Computed values

## Pt4FeMn2Zr (P4/mmm, tetragonal)
r2SCAN results
formation energy: -0.77 eV per atom

## FeCoCsO4 (R3, rhombohedral)
r2SCAN+U results
formation energy: -1.41 eV per atom

## C3N3Cl7 (Cm, monoclinic)
PBE+D3 results
formation energy: -0.07 eV per atom

## Ta2Se (P4/nmm, tetragonal)
optB86b-vdW results
formation energy: -0.46 eV per atom

## MoBiI4Br2 (C2, monoclinic)
r2SCAN+rVV10 results
formation energy: -0.49 eV per atom

## (NH4)2ReI6 (Fm-3m)
r2SCAN+rVV10 results
formation energy: -0.36 eV per atom

## Ni4Ti3Ca3Si4 (P-3m1, trigonal)
PBE results
formation energy: -0.55 eV per atom

## CrLiF4 (Cmmm, orthorhombic)
r2SCAN results
formation energy: -3.13 eV per atom

## LaRhC2 (P41)
PBE results
formation energy: -0.34 eV per atom

## LuLiTe2 (R-3m, rhombohedral)
r2SCAN+rVV10 results
formation energy: -1.46 eV per atom

## AlOs3Lu2 (P63/mmc, hexagonal)
r2SCAN results
formation energy: -0.48 eV per atom

## CuSr2O2Br (R-3m, rhombohedral)
r2SCANh results
formation energy: -2.30 eV per atom

## Y2Fe2Ni15 (R-3m)
PBE results
formation energy: -0.21 eV per atom

## CrPdRbF6 (Imma, orthorhombic)
r2SCAN+U results
formation energy: -2.54 eV per atom

## LaMg2ScO5 (Cmcm)
r2SCAN results
formation energy: -3.32 eV per atom

## Cr2MnO5 (C2/c, monoclinic)
r2SCAN results
formation energy: -2.24 eV per atom

## CrFe4O8 (R3m, rhombohedral)
r2SCAN+U results
formation energy: -1.66 eV per atom

## Ga2MnNaO5 (P-1, triclinic)
r2SCAN+U results
formation energy: -2.08 eV per atom

## cesium tetraiodocadmate (Cs2CdI4) (I-42m, tetragonal)
r2SCAN+rVV10 results
formation energy: -1.32 eV per atom

## Ta2Cu3Tl3S8 (C2, monoclinic)
r2SCAN+rVV10 results
formation energy: -0.76 eV per atom

## Rb2Ge2O3 (I213, cubic)
r2SCAN+rVV10 results
formation energy: -1.62 eV per atom

## strontium metaphosphate (SrP2O6) (C2, monoclinic)
r2SCAN results
formation energy: -2.69 eV per atom
expt.: SrP2O6 (phase not stated): formation enthalpy -587.5 kcal/mol (derived from vapour pressure data, Knudsen effusion)

## PdLaAs (P63/mmc, hexagonal)
r2SCAN results
formation energy: -1.40 eV per atom

## Rb2LiP (Cmcm)
HSEsol results
formation energy: -0.39 eV per atom

## SnInCsTe4 (I-4, tetragonal)
r2SCAN+rVV10 results
formation energy: -0.58 eV per atom

## SnAgLa (F-43m, cubic)
r2SCAN results
formation energy: -0.66 eV per atom

## Rh5B2 (C2/c, monoclinic)
r2SCAN results
formation energy: -0.23 eV per atom

## Mn4Ni3O8 (R-3m, rhombohedral)
r2SCAN+U results
formation energy: -1.68 eV per atom

## CuLi5Se3 (Imm2, orthorhombic)
HSE06 results
formation energy: -1.20 eV per atom

## Cu9Cs10Br6Cl14 (Cmm2, orthorhombic)
r2SCAN results
formation energy: -1.40 eV per atom

## OsRe (Pmma, orthorhombic)
PBE results
formation energy: -0.10 eV per atom

## vacancy-ordered double perovskite Cs2HfBr6 (Fm-3m)
r2SCAN+rVV10 results
formation energy: -1.93 eV per atom
expt.: formation enthalpy -1793 kJ/mol, or -2.065 eV/atom (298 K)